formula	system	theory	magnetic moment (q = -1) [μB]	magnetic moment (q = -3) [μB]
ferroelectric orthorhombic hafnia	complex formed by Sr on the Hf site and H in an interstitial position	DFT-HSE06	0	0